First-principles data

[DFT-r2SCAN] RuAl (Pm-3m), Au on Al's site, rich limits set by the pure elements or spontaneous vacancies, ignoring other compounds (remark: not checked against measurements): dissolution energy of Au from bulk Au (Ru-rich) = 1.45 eV, dissolution energy of Au from bulk Au (Al-rich) = 2.87 eV